DFT results

gaseous Pt(vtms)(CO)2 (name: dicarbonyl(vinyltrimethylsilane)platinum) was studied in ωB97M-V//ωB97X-D3(BJ), where its C 2p share of the orbital emptied by vertical ionization equals 41 %, its Pt 5d share of the orbital emptied by vertical ionization equals 37 %, its C 2s share of the orbital emptied by vertical ionization equals 11 %, its share of the orbital emptied by vertical ionization that lies outside the free atoms' occupied shells equals 4 % and its root-mean-square radius of the orbital emptied by vertical ionization equals 2.0 Å.